DFT results

[DFT-PBEsol] ordered AgBiSe₁.₇₅S₀.₂₅ in R3m: E_f = -0.26 eV atom⁻¹
[r2SCAN+rVV10] Al₂YN₃ in Cmc2₁ (remark: doubtful: it includes the strain energy of another functional's geometry): E_f = -1.75 eV atom⁻¹
[PET-MAD-S 1.6 (machine-learned potential)] SnTaSe₂S₂ in Pm (remark: doubtful: it includes the strain energy of another functional's geometry): E_f = -0.73 eV atom⁻¹
[DFT (r2SCAN)] Sc3CuAu2Si3 in Amm2 (remark: doubtful: it includes the strain energy of another functional's geometry): E_f = -0.77 eV atom⁻¹